Computed values

With r²SCAN+rVV10, we obtain for Zn2BeI6 in C222 an E_form of -0.66 eV atom⁻¹.
Calculations on RbLi3S2 in C2/m with r²SCAN yield an E_form of -1.41 eV atom⁻¹.
With r²SCAN, we obtain for CaMgZn2Si2 in No. 187 an E_form of -0.25 eV atom⁻¹.
Calculations on Li4IrH3 in P-3m1 with r²SCAN yield an E_form of -0.38 eV atom⁻¹.
Calculations on La2ReOs3 in No. 194 with r²SCAN yield an E_form of -0.03 eV atom⁻¹.
Calculations on ordered In0.4Ga0.6 in No. 107 with r²SCAN yield an E_form of 0.07 eV atom⁻¹.
Calculations on Y2NiTe6 in No. 38 with r²SCAN+rVV10 yield an E_form of -0.92 eV atom⁻¹.
With r²SCAN+rVV10, we obtain for AlSnF5 in Imma an E_form of -3.16 eV atom⁻¹.